DFT results

r2SCAN+rVV10 run on single iridium adatom on the silicon (100)-(2×1) surface with one fluorine atom bonded to every dimer atom, including any reaction with the surface (remark: this method missed its lab check; an atom lies within the surface; it reacts with the surface, and a lower structure may well be missing) finished: single-atom adsorption strength relative to the gas-phase atom (higher = more strongly bound) = 6.16 eV
r2SCAN+rVV10 run on EtCOOH adsorbed on diamond(100)-(2×1), with one H on each dimer atom, coverage 0.99 per nm², intact finished: Bader charge on the adsorbate (net, positive for electron loss) = -0.02 e, E_vac(after adsorption) − E_vac(before adsorption) = -0.08 eV
transition-state theory on r2SCAN+rVV10 run on SiOₓ glass (x = 1.5, simulated as Si44O66), reaction Si-Si + HF → Si-F + H-Si of one molecule with one Si-Si bond, at one 2.42 Å bond picked for a low transition state, with the attacked Si bonded to 2 O and 2 Si, and the leaving Si to 2 O and 2 Si at angles of 101°, 105° and 125° to the bond (remark: not checked against measurements; the glass is a bond-switching model; other bonds change too; may be several orders of magnitude too high; no tunnelling or back reaction) finished: log10 of the first-order rate constant in s⁻¹ at 25 °C for a molecule adjacent to the bond = -2.6, decadic logarithm of the rate in s⁻¹, normalised per bond, with the dissolved molecules in equilibrium with 1 bar of gas at 25 °C = -3.0
r2SCAN ΔSCF on r2SCAN+rVV10 geometries run on (0001) surface of β-Si3N4 with NH2 and NH coverages of 6.0 and 6.0 nm⁻², Si atom (bonded to 2 H and 2 I, and to N of the surface) of intact adsorbed SiH2I2, coverage 0.67 per nm² (remark: not checked against measurements) finished: Si 2p3/2 BE shift relative to gas-phase SiH2I2 (Si bonded to 2 H and 2 I) = -2.79 eV, initial-state Si 2p3/2 binding-energy shift vs. Si bound to 2 H and 2 I in SiH2I2(g) = -1.70 eV, final-state contribution to the Si 2p3/2 core-level shift relative to Si bonded to 2 H and 2 I in gas-phase SiH2I2 = -1.09 eV
r2SCAN ΔSCF on r2SCAN+rVV10 geometries run on MgO(111) after surface hydroxylation, with 13.1 OH/nm² in bridging positions, C atom (in CH3O3S; bonded to 3 H and S) of the adsorbed product of the step OH* + MeSO3H → O3SMe* + H2O, coverage 1.09 per nm² (remark: not checked against measurements; the product may have lower forms) finished: C 1s CLS (ref.: C bonded to 3 H and S in MeSO3H gas) = -3.05 eV, initial-state part of the C 1s shift (relative to C bonded to 3 H and S in gaseous MeSO3H) = -1.94 eV, final-state (screening) part of the C 1s shift (relative to C bonded to 3 H and S in gaseous MeSO3H) = -1.11 eV
RPBE run on MnP-type NiSi in Pnma, vacancy–Zr complex (VNi–ZrNi), in the lowest form on its migration path (remark: a rival form or path lies close; not checked against measurements) finished: lowest principal elastic dipole moment (positive sign: defect expands the lattice) = 0.6 eV, middle principal value of the elastic dipole tensor Pij (positive = expands the crystal) = 5.7 eV, elastic dipole tensor, max. principal value (> 0 for expansion) = 13.8 eV
DFT-PBEsol run on an NbOI2-type monolayer of NbOBr2 at the transition state of uniform polarization reversal, doped by two symmetric gates, carriers at 300 K, atoms held fixed (remark: not checked against measurements) finished: electronic free energy relative to its polar form with 10×10¹³ holes per cm² = 13.94 meV per 8-atom cell, electronic free energy relative to its polar form with 3×10¹³ holes per cm² = 12.09 meV per 8-atom cell, electronic free energy relative to its polar form with 1×10¹³ holes per cm² = 11.51 meV per 8-atom cell, electronic free energy relative to its polar form with no carriers = 11.21 meV per 8-atom cell, electronic free energy relative to its polar form with 1×10¹³ electrons per cm² = 8.87 meV per 8-atom cell, electronic free energy relative to its polar form with 3×10¹³ electrons per cm² = 4.19 meV per 8-atom cell
r2SCAN on HSE06 geometries run on m-HfO2, P atom occupying a Hf lattice site (PHf), charge 0, spin 1/2, about C1 symmetry, nucleus: O with 1 P at 1.57 Å and 2 Hf at 2.21 to 2.29 Å, 1.57 Å from the atom with the most spin (remark: this charge is never the stable one) finished: CQ(¹⁷O) = -5.84 MHz, integrated spin magnetization in the atom's Voronoi volume = 0.080 electrons
DFT-r2SCAN run on rhombohedral BaO3Ti, Cu atom occupying a Ti lattice site (CuTi) (remark: the spin is unsure) finished: no. of unpaired electrons for defect charge -1 = 2, no. of unpaired electrons for defect charge -2 = 1, no. of unpaired electrons for defect charge -3 = 0.0, local magnetic moment on the Cu atom in charge state -1, within its PAW sphere = 0.92 Bohr magnetons, local magnetic moment on the Cu atom in charge state -2, within its PAW sphere = 0.67 Bohr magnetons
LAK ΔSCF on r2SCAN geometries run on Ga2O3 with an amorphous structure, Ga atom (neighbours O at 1.82, 1.90, 1.99, 2.00 and 2.01 Å; nearest metal Ga at 2.89 Å; 2.43 Å from the defect) at interstitial H (charge +1; as a hydroxyl; nearest metals Ga at 2.4 Å, Ga at 2.5 Å, Ga at 2.6 Å, Ga at 2.6 Å and Ga at 2.7 Å) (remark: not checked against measurements; a learned potential made the glass; without the cell's charged background, about 0.2 eV higher per unit of positive charge) finished: EB(Ga 2p) − ⟨EB(Ga 2p, defect-free film)⟩ = 0.42 eV
ωB97M-V//ωB97X-D3(BJ) run on gas-phase dissociation Sn(OH)(OiPr)⁻ → Sn(OH)⁻ + OiPr (remark: not checked against measurements) finished: dissociation energy D_0 = 3.39 eV
rev-vdW-DF2 run on Ir(CH2CHCH2)3 adsorbed on the Ir(111) surface precovered with 3.7 × 10^14 CH3C/cm², 1.61 nm² cell (remark: this method missed its lab check on clean surfaces) finished: E_ads (negative if bound) = -0.75 eV
HSE06 ΔSCF on r2SCAN+rVV10 geometries run on bare monoclinic ZrO2(-111), Cl atom (bonded to 2 Zr of the surface) of reacted AlCl3 (split into AlCl2 (on O and Zr) and Cl (on Zr)), coverage 0.75 per nm² (remark: its lab check passed, but had no case like this; other products may be lower) finished: EB(Cl 2p3/2) (adsorbate-free surface E_vac = 0, calibrated to one experimental line) = 203.29 eV
LC-ωPBE-D3(BJ)/SMD//B3LYP-D4 with no outer waters run on the aqueous conversion of [Fe(NO3)3(H2O)2] (pentagonal bipyramidal, sextet, ligand bound by 5 O) to [Fe(NO3)3(H2O)3] (pentagonal bipyramidal, sextet, ligand bound by 4 O), balanced by liquid water; ligand, in any protonation state: nitrate (remark: not checked against measurements) finished: change in standard Gibbs free energy at 25 °C = 20.6 kJ mol⁻¹
HSE06 + transition-state theory with r2SCAN prefactors run on an O vacancy in amorphous In-Ga-Zn oxide (In:Ga:Zn = 4:2:3), 168-atom sample no. 4 (remark: a learned potential made the glass; not checked against measurements) finished: diffusion activation energy of the defect (charge state +2, 100–400 °C) = 1.22 eV, log D0 (base 10, D0 in cm²/s) from the Arrhenius relation D = D0 exp(-Ea/kT), q = +2, 100 to 400 °C = -2.2
RPBE//rev-vdW-DF2 run on CF3 on N-precovered Rh(111) (4.0 N/nm²), 1.01 nm² cell (remark: the same calculation in rev-vdW-DF2 missed its lab check on clean surfaces) finished: formation energy (gas-phase references: HF, CH4, H2) = 3.22 eV, change in adsorbate binding energy from the clean surface (positive = weakened, negative = strengthened) = 0.24 eV